| Crystal | Space group | Theory | Result | experiment |
|---|---|---|---|---|
| Sb$_{2}$Cl$_{3}$I$_{3}$ | #157 | PBE+D3(BJ) | C33 15.19 GPa; C44 3.25 GPa; ν$_{VRH}$ 0.268 | - |
| LaSi$_{2}$TaO$_{8}$ | #119 | PBEsol | C33 452.1 GPa; C44 60.76 GPa | - |
| WSiC$_{2}$ | #186 | PBE | C33 456.3 GPa; C44 59.73 GPa; ν$_{VRH}$ 0.305; polycrystalline longitudinal sound velocity 6.501 km/s; v$_{t}$ (polycrystal) 3.443 km/s; θ$_{D}$^el 503.5 K | - |
| SnGe (tin germanide) | #186 | PBEsol | C33 116.7 GPa; C44 25.74 GPa; ν$_{VRH}$ 0.250; polycrystalline longitudinal sound velocity 4.140 km/s; v$_{t}$ (polycrystal) 2.389 km/s; θ$_{D}$^el 258.4 K | - |
| TiPtSe$_{4}$ (titanium platinum selenide) | #164 | PBE+D3(BJ) | C33 58.99 GPa; C44 27.16 GPa; ν$_{VRH}$ 0.243 | - |
| BiSbSeTe$_{2}$ | #160 | PBE+D3(BJ) | C33 48.30 GPa; C44 31.91 GPa; ν$_{VRH}$ 0.240 | - |
| Si$_{3}$GeSn$_{2}$ | #119 | PBEsol | C33 109.0 GPa; C44 52.13 GPa | - |
| In$_{3}$P$_{2}$As | #139 | PBEsol | C33 170.4 GPa; C44 24.31 GPa; ν$_{VRH}$ 0.301; polycrystalline longitudinal sound velocity 4.540 km/s; v$_{t}$ (polycrystal) 2.421 km/s; θ$_{D}$^el 291.8 K | - |
| NbWCr$_{2}$N$_{2}$ (niobium tungsten chromium nitride) | #129 | PBE | C33 503.6 GPa; C44 75.02 GPa; ν$_{VRH}$ 0.305; polycrystalline longitudinal sound velocity 6.821 km/s; v$_{t}$ (polycrystal) 3.614 km/s; θ$_{D}$^el 540.9 K | - |
| Pt$_{4}$O$_{4}$SeS$_{3}$ | #156 | rVV10 | C33 70.76 GPa; C44 31.40 GPa; maximum zone-centre vibrational frequency of the computational cell 416.8 cm^-1; formation energy referenced to the P3m1 phases of PtOSe and PtOS 0.308 meV/atom | - |
| ScAlO3 | R-3 | LDA | C33 341.9 GPa; C44 114.2 GPa; ν$_{VRH}$ 0.296; polycrystalline longitudinal sound velocity 9.451 km/s; v$_{t}$ (polycrystal) 5.083 km/s; θ$_{D}$^el 790.0 K | ScAlO3 (perovskite, Pnma): longitudinal speed of sound = 10.08 km/s (isotropic aggregate), transverse speed of sound = 5.72 km/s (isotropic aggregate) |
| Nb$_{3}$CN$_{2}$ | #139 | PBEsol | C33 707.1 GPa; C44 113.8 GPa; ν$_{VRH}$ 0.271 | - |
| HfNbCrN$_{3}$ (hafnium niobium chromium nitride) | #156 | PBE | C33 296.9 GPa; C44 67.30 GPa; ν$_{VRH}$ 0.313; polycrystalline longitudinal sound velocity 6.130 km/s; v$_{t}$ (polycrystal) 3.201 km/s; θ$_{D}$^el 485.2 K | - |
| intermetallic RuNiAl$_{3}$ | #107 | PBEsol | C33 272.0 GPa; C44 105.7 GPa | - |
| AuKCl₄ | I4/mcm, No. 140 | LDA | C33 29.89 GPa; C44 0.68 GPa | - |